Calculated properties

- Pd4Si3Ge [Pm]: SevenNet-0 (machine-learned potential) (remark: doubtful: it relaxed to a cell whose proportions differ from the given one's by over 8%) average volume per atom 15.3 Å^3/atom
- SnGeSiO₆ [P312], -4.5% isotropic strain within the (0001) plane: hybrid DFT (HSE06) calculated minimum vertical band gap 5.244 eV, E_strain 71.02 meV/atom, mean in-plane stress (negative in compression) -27.93 GPa
- NaAlSnTeSe₃ [P1]: DFT (r2SCAN) static dielectric constant ε0 8.4
- Ba4P2IBr [P2/m]: DFT (r2SCAN) avg. NN distance at the I site (6 neighbors) 3.645 Å
- Cu₃AuSn₄Sb₄ [P-43m]: DFT (r2SCAN) average volume per atom 23.9 Å^3/atom
- V3B4 [Immm]: DFT (PBEsol) formation energy per atom -0.88 eV atom⁻¹; vs lab value: formation enthalpy -486.6 kJ/mol (298 K)
- AgIn [P4/nmm]: MACE-MPA-0 (machine-learned potential) (remark: doubtful: it relaxed to a cell whose proportions differ from the given one's by over 8%) formation energy per atom 0.01 eV atom⁻¹
- BaSrZn₂SiGa [P3m1]: DFT (r2SCAN) formation energy per atom -0.43 eV atom⁻¹
- MnSbO₂I [P2₁/m]: DFT (PBEsol) (remark: not the ground state) GH 16.86 GPa, Young's modulus (Voigt–Reuss–Hill average) 44.46 GPa, highest spin moment of any atom 4.113 μB, ν (Hill average) 0.319, longitudinal wave velocity of the polycrystalline aggregate 3.405 km/s, transverse acoustic velocity vT in polycrystalline form 1.757 km/s
- Ba₂HfZrO₆ [Fm-3m]: DFT (r2SCAN) unit-cell parameter a 8.370 Å, crystallographic density Dx 7.255 g/cc, average nearest-neighbor distance ⟨dNN⟩ 2.258 Å, min. Zr–1NN distance 2.105 Å, maximum first-shell Zr–neighbour separation r_max 2.105 Å
- Mg₃CuZn₂ [P4/mmm]: WC ρ0λ along c 8.553 10⁻¹⁶ Ω m²
- Li₂TeIBr₅ [Cm], under uniaxial strain of -1% in the [100] direction: HSE06+D3 lowest optical phonon frequency at Γ (imaginary shown as negative) 54.04 cm-1
- zincblende beryllium telluride: DFT (LDA) calculated electronic band gap 3.00 eV; vs lab value: band gap 2.8 eV (zinc blende, 300 K, indirect, optical reflection)
- ScGaAl2N4 [Pmm2]: hybrid DFT (HSE06) calculated minimum vertical band gap 3.813 eV
- spinel trihafnium tetranitride: mBEEF relative total energy (I-43d phase taken as zero) -120.7 meV/atom
- Ba2MgTe2F2 [P-4m2]: SevenNet-0 (machine-learned potential) average volume per atom 28.9 Å^3/atom
- Li₂O (dilithium oxide) [Pnma], under uniaxial strain of +0.8% in the [100] direction: GLLB-SC calculated electronic band gap 9.59 eV; vs lab value: unstrained Li2O (Fm-3m): band gap 8.0 eV (single crystal)
- B2 YAl: DFT (PBEsol) formation energy per atom -0.44 eV atom⁻¹
- CoPtNi2 [P4/mmm]: hybrid DFT (HSE06) (remark: doubtful: it relaxed to a cell whose proportions differ from the given one's by over 8%) formation energy per atom -0.35 eV atom⁻¹
- Ba2LaBiO6 [C2/m], -1.5% uniaxial strain along [010]: PET-OMAD-S+D3(BJ) (machine-learned potential) (remark: without LO-TO splitting) highest optical phonon frequency at Γ 623 cm-1
- ordered Cd₀.₈Hg₀.₂Se [R3m], 4 GPa: hybrid DFT (HSE06) average volume per atom 27.2 Å^3/atom
- CdGaAsSe [R3m]: HISS+SOC average volume per atom 25.1 Å^3/atom
- ScRuSi [P-62m]: DFT (PBEsol) 300 K lattice-scattering resistivity in the basal plane 273.1 μΩ·cm, phonon-limited electrical resistivity ρc at 300 K 39.99 μΩ·cm, electron-phonon coupling constant λ 0.367, electron mean free path at 300 K 3.378 nm
- Ti₆C [Cmmm], with the lattice vectors of Ti₆O: HSE12 density of states within about 0.2 eV of the Fermi energy 0.474 states/eV per atom
- BeMgZn2Te4 [P-42m]: DFT (r2SCAN) mean clamped-ion dielectric constant 6.839, n∞ (orientational average) 2.615, Δn (ne − no) -0.002
- ordered Al₀.₅In₀.₅Sc [Pmmm], with the lattice vectors of MgSc₂In: MS2 calculated electronic band gap 0.00 eV
- cubic CsCdCl3 [Pm-3m]: DFT (PBEsol) lowest optical phonon frequency at Γ (imaginary shown as negative) 47.84 cm-1
- BaMgIn₃ [I-4m2]: WC density of states within about 0.2 eV of the Fermi energy 0.339 states/eV per atom
- Ir₄PdPt₃ [I4/mmm], with the lattice vectors of Co₄PdPt₃: PBEsol+DMFT maximum long-time d-shell magnetic moment in the paramagnetic phase 0.055 μB, maximum instantaneous local moment of a d shell 0.815 μB, quasiparticle mass renormalisation 1.010
- EuInAlGe₂ [P3m1]: hybrid DFT (HSE06) magnetic moment 1.40 μ_B/atom
- Zn₆SnO₈ [Fm-3m]: DFT (PBEsol) B0 153 GPa
- SnS₂ (stannic sulfide) [R-3m], -1.6% isotropic strain within the (0001) plane: rev-vdW-DF2 E_strain 5.211 meV/atom, mean in-plane stress (negative in compression) -2.304 GPa